MoPdZn2 [P4/mmm] / PBEsol / energy of formation -0.16 eV per atom
CdZn₄Se₂Te₃ [R3m] / HSE06 / lattice constant a 4.273 Å / lattice constant c 52.69 Å / density 5.469 g/cm³ / mean distance to the nearest neighbour 2.576 Å / shortest distance from Te to its first shell of neighbours 2.638 Å / longest distance from Te to its first shell of neighbours 2.806 Å
AuSi₂P₃ [Imm2] / MACE-MPA-0 (machine-learned potential) / energy of formation -0.12 eV per atom
KNaAsH [P3m1] / PBEsol (remark: doubtful) / mean electronic relative permittivity 5.630 / long-wavelength refractive index (mean over directions) 2.373
Cd₅SSe₃Te [R3m], uniaxial strain ∥ [112̄0]: +2.4%, transverse dimensions constant / r²SCAN (remark: without LO-TO splitting) / top optical phonon 268 cm⁻¹
NaLiCl₂ [Amm2] / PBEsol (remark: doubtful: the cell and its end members may not have kept one structure) / energy of mixing from LiCl and NaCl in the P63/mmc structure 44.61 meV/atom
K₂ThCu₂S₄ [C2/m], at a pressure of 1.5 GPa / r²SCAN / lowest optical phonon at the zone centre (negative if imaginary) 76.95 cm⁻¹
FrRb₂Ag₃Bi₂ [R3̄m] / PBEsol / lowest optical phonon at the zone centre (negative if imaginary) 28.57 cm⁻¹